Simulation summary

zinc-blende GaP in F-43m, (110) surface, 5.8 Å film by DFT-PBE → surface energy 0.80 J/m²; vs measured: surface energy = 1.5 J/m² (single crystal, (110) face, indentation bend fracture)
MoRu (112̄0) surface in P6̄m2, film thickness 6.8 Å by DFT-PBE (remark: doubtful: it includes the strain energy of another functional's geometry) → surface energy 2.67 J/m²
silver indium diselenide (100) surface in P4/nmm, film thickness 7.8 Å by DFT-PBEsol → surface energy 0.40 J/m²
In₂AlSb₃ (112̄0) surface in P3m1, film thickness 4.5 Å by DFT (LDA) (remark: doubtful: it includes the strain energy of another functional's geometry) → surface energy 0.51 J/m²